Calculated properties

r2SCAN+rVV10 predicts that one Au atom on a free-standing graphene membrane with an O-substituted one-ring nanopore (6 C atoms missing, 6 rim atoms replaced by O) (remark: this method missed its lab check; the saddle is unconfirmed) has an energy at the penetration transition state, referenced to the free atom of -0.13 eV, an energy of the penetration transition state referenced to bulk Au of 3.68 eV and a transition-state energy for passing through the sheet, relative to an adatom on the pristine sheet of 0.37 eV.
HSE06+rVV10 on r2SCAN+rVV10 geometries predicts that one Mn atom on a free-standing 1H-MoSe2 sheet with a MoSe3 vacancy complex cut from the top side, three Se neighbours of the missing Mo being absent (remark: the same calculation in r2SCAN+rVV10 missed its lab check; the top is a crossing of two electronic states) has an energy at the penetration transition state, referenced to the free atom of -3.67 eV and a transition-state energy for passing through the sheet, relative to an adatom on the pristine sheet of -2.99 eV.
RPBE on r2SCAN+rVV10 geometries predicts that Li adatom on porous free-standing graphene lacking one six-atom ring, the 6 dangling-bond edge atoms each capped by one H (remark: the same calculation in r2SCAN+rVV10 missed its lab check) has an energy at the penetration transition state, referenced to the free atom of 0.12 eV and a transition-state energy for passing through the sheet, relative to an adatom on the pristine sheet of 1.15 eV.
rev-vdW-DF2 on r2SCAN+rVV10 geometries predicts that one molybdenum atom on free-standing monolayer 1H-WS2 with oxygen in place of one sulfur of the upper face (remark: the same calculation in r2SCAN+rVV10 missed its lab check) has an energy at the penetration transition state, referenced to the free atom of 1.47 eV and a transition-state energy for passing through the sheet, relative to an adatom on the pristine sheet of 2.45 eV.